Computed values

Compound  Space group  System  Method  Remark  Net spin moment of the cell [μB]  Largest spin moment on one atom [μB]
Al7N2As5  Cm  Cd substituting for Al (site 4 of 4), 1 in 14  mBJ  doubtful  0.192  0.036